Computed values

HISS run on Hf4InC2As [P-6m2] finished: density of states within about 0.4 eV of the Fermi level = 0.297 states/eV per atom
rVV10 run on SnZnSe2 [P63mc, hexagonal], ultrathin sheet, 1 layer thick finished: energy of formation = -0.3 eV/atom
r²SCAN+D3(BJ) run on ordered NbTe0.25S1.75 [P3m1, trigonal] finished: density = 4.912 g/cm³, mean distance to the nearest neighbour = 2.494 Å, lattice constant a = 6.799 Å, lattice constant c = 6.110 Å, mean distance from Te to its 3 nearest neighbours = 2.790 Å, mean distance from S to its 3 nearest neighbours = 2.472 Å
HISS run on RuPd7 [Fm-3m, cubic], point defect Mo_Ru, 1 in every 4 substituted (remark: doubtful: the cells may be in different spin or electronic states, so their differences needn't come from the stated change) finished: density of states within about 0.4 eV of the Fermi level = 0.425 states/eV per atom
PBEsol+U run on stannite Cu2ZnSiTe4, point defect Rh_Cu, 1 in every 10 substituted finished: calculated gap between filled and empty levels = 0.000 eV
BLYP run on Ni2AuIn2 [P4/mbm, tetragonal], point defect Pb_In, 1 in every 12 substituted finished: density of states within about 0.4 eV of the Fermi level = 0.479 states/eV per atom
r²SCAN run on BaIrNiCu [R3m], Co substituting for Ir, 1 in 8 finished: lattice constant a = 4.231 Å, lattice constant c = 16.23 Å, mean distance from the doped site to its 6 nearest neighbours = 2.423 Å, change in volume per atom = -0.052 %
r²SCAN+rVV10+SOC run on Pt3Pd2Zn4 [P-3m1, trigonal], (10-10) slab, 11.1 Å thick layer (remark: doubtful: it includes the strain energy of another functional's geometry) finished: surface energy = 2.0 J/m2
r²SCAN run on La4CoCl5 [C2/m] finished: shortest distance between two atoms = 2.384 Å
HSE06 run on YCuAl2 [C2/m, monoclinic], neutral point defect V_Al, 36-atom supercell finished: density of states within about 0.4 eV of the Fermi level = 0.418 states/eV per atom
HSEsol run on MgZrSb, (100) film, about 11 Å thick (on the ordered crystal's own axes) finished: work function = 4.1 eV
r²SCAN run on NaAgF4 [Fmmm] finished: lattice constant a = 7.739 Å, lattice constant b = 7.753 Å, lattice constant c = 10.42 Å
HSE06 run on Y4ScSb5 [I4/m, tetragonal], (100) slab, 9.6 Å thick layer finished: ionization energy = 4.3 eV
HSE06 run on La2Pd4BiSb3 [P-4m2, tetragonal] finished: density of states within about 0.4 eV of the Fermi level = 0.341 states/eV per atom
r²SCAN run on TiMoGe2Si2 [F222, orthorhombic] finished: volume = 15 Å³/atom
r²SCAN run on Pd2Au5Ag [Pbam, orthorhombic], point defect Cu_Ag, 1 in every 4 substituted finished: lattice constant a = 5.731 Å, lattice constant b = 11.47 Å, lattice constant c = 4.046 Å, mean distance from the doped site to its 12 nearest neighbours = 2.821 Å, change in volume per atom = -0.897 %
PBEsol run on HfZrMo [I4mm, tetragonal], (100) slab, 5.0 Å thick layer finished: density of states within about 0.2 eV of the Fermi level = 1.290 states/eV per atom
HSEsol run on Lu2Pt [Pnma, orthorhombic], (010) slab, 4.6 Å thick layer (remark: doubtful: it includes the strain energy of another functional's geometry) finished: surface energy = 0.9 J/m2
r²SCAN+D3(BJ) run on ordered Mg0.5Cd0.25Hg0.25Se [P3m1, trigonal] finished: calculated widest gap near the Fermi level = 0.969 eV, calculated gap between filled and empty levels = 0.969 eV
HSE06+D3 run on LiScI4 [C2/m] (remark: doubtful) finished: mean electron mass = 1.13 m_e
HSE06 run on Sr2ZnAsBi [P21/m, monoclinic] finished: calculated widest gap near the Fermi level = 0.644 eV, calculated gap between filled and empty levels = 0.644 eV
HSE06 run on Cu2ZnSnS4 [I-42m], Pb substituting for Cu, 1 in 10 (remark: doubtful: it includes the strain energy of another functional's geometry) finished: substitution energy = 2.3 eV
HISS+SOC run on CuGaGe [F-43m, cubic], (110) slab, 8.2 Å thick layer (remark: doubtful: it includes the strain energy of another functional's geometry) finished: surface energy = 0.7 J/m2
HSE06 run on ZrO2 [C2/m, monoclinic] finished: shortest distance between two atoms = 2.042 Å
HSE06 run on LaRhAsF [P4/nmm], (101) surface, 3.6 Å film finished: calculated smallest direct gap = 0.934 eV
SevenNet-l3i5 (machine-learned potential) run on m-Li2ZrO3 finished: energy of formation = -2.7 eV/atom; vs lab value: formation enthalpy = -1762.3 kJ/mol (298 K)
vdW-DF3-opt2 run on Co4CuSe8 [F-43m], (001) surface, 14.6 Å film finished: density of states within about 0.2 eV of the Fermi level = 0.564 states/eV per atom
PBEsol run on Ti3Cu2Al4 [C2/m, monoclinic], (010) slab, 4.2 Å thick layer finished: work function = 4.5 eV
PBEsol run on ordered Cd0.4Hg0.6Se0.2Te0.8 [C2, monoclinic] finished: energy of formation = -0.3 eV/atom
r²SCAN run on Y2Sc2Ge2N [I4/mmm], (100) surface, 8.5 Å film finished: mean distance to the nearest neighbour = 2.458 Å, distance between the film's outermost nuclei = 6.781 Å, shortest distance between two atoms = 2.148 Å
TM run on Ti4SnTe8 [I-4m2], neutral Te-on-Ti antisite, 26-atom cell, from the pure elements (remark: doubtful: it includes the strain energy of another functional's geometry) finished: defect formation energy = 2.2 eV
r²SCAN+D3(BJ) run on Ag2HfCl6 [P-31m], sheet, 3 layers finished: cleavage energy = 0.2 J/m2